Simulation summary

## Th GB diffusion, Σ5 (001) twist boundary in fcc Ir
RPBE results
remark: the same calculation in r2SCAN missed its lab check
substitutional thorium energy relative to the most stable thorium state there: 1.21 eV
ΔE(Th_Ir–V_Ir) vs. the lowest-energy Th configuration there: 0.00 eV